Simulation summary

Compound	Space group	Case	Method	Result	measured
BiNO4	Aem2	V_{O}[0] center (site 1 of 3), 48-atom cell	rVV10	mean radial displacement of the defect's first coordination shell (positive outward) -0.019 Å; largest host-atom relaxation distance 0.584 Å	-
B2 neptunium arsenide	-	V_{Np}[0] center, 32-atom cell	DFT (PBEsol)	mean radial displacement of the defect's first coordination shell (positive outward) 0.038 Å; largest host-atom relaxation distance 0.209 Å	-
Cu8Ti	I4/mmm	-	EAM (force field)	bulk modulus B 85 GPa	-
gamma-InSe	R3m	sheet, 3 layers	HSE06+D3	theoretical smallest direct gap 1.589 eV; hole conductivity effective mass (directional harmonic mean) 5.709 m0	bulk InSe (rhombohedral, R3m): smallest direct gap 1.35 eV
MoTaSi (10-10) surface	P-62m	11.9 Å film	PET-OMat-S (machine-learned potential)	specific surface energy 2.6 J m-2	-
ordered Zr0.5Ti0.5Te0.75SeS0.25	Pm	-	r2SCAN+D3(BJ)	mean nearest-neighbour (NN) distance of sulfur for a coordination number of 3 2.489 Å; mean nearest-neighbour (NN) distance of tellurium for a coordination number of 3 2.853 Å	-
Al3AsSb2	Cm	-	r2SCAN meta-GGA	unit-cell parameter a 14.74 Å; lattice parameter b 8.502 Å; lattice constant c 12.76 Å	-
RuNb3	Pm-3n	vanadium on the niobium site, 1 in 24	r2SCAN meta-GGA	density of states within about 0.4 eV of the Fermi energy 0.710 states/eV per atom	-
discandium carbide (Sc2C)	P-3m1	Ag_{Sc} center, 5.56% Ag	HSE06 hybrid DFT	density of states within about 0.4 eV of the Fermi energy 0.445 states/eV per atom	-
Bi4Ag3YBa2	P-4m2	H_{i}[0] center, 30-atom cell	BLYP	density of states within about 0.4 eV of the Fermi energy 0.314 states/eV per atom	-
ordered LiAl0.5Ga0.5Se2	P-42m	-	PET-MAD-S 1.6 (machine-learned potential)	energy relative to the composition-weighted average of LiGaSe2 and LiAlSe2 in their P-4m2 forms 0.486 meV/atom	-
CaLaPd4Ga2	P-6m2	(11-20) surface, 10.9 Å film	r2SCAN meta-GGA	specific surface energy 1.1 J m-2	-